{"compound": "LaRh", "space_group": "No. 63", "method": "DFT-r2SCAN", "plasma frequency [eV]": 3.0, "root mean square electron velocity on the Fermi surface [×10⁶ m/s]": 0.51, "spin-summed Fermi-level DOS [per eV per atom]": 0.33, "total e–ph coupling constant": 0.23, "λ_tr": 0.23, "energy below which phonons contribute 50% of the transport coupling constant λ_tr [meV]": 9.2}
{"compound": "Ge3Ni2Y3", "space_group": "No. 63", "method": "DFT-r2SCAN", "plasma frequency [eV]": 2.7, "root mean square electron velocity on the Fermi surface [×10⁶ m/s]": 0.42, "logarithmic average phonon frequency ω_log [meV]": 16, "coupling-weighted RMS phonon energy [meV]": 17, "λ⟨(ħω)²⟩ [meV²]": 84, "phonon energy at 50% of the integrated e-ph coupling strength λ [meV]": 15}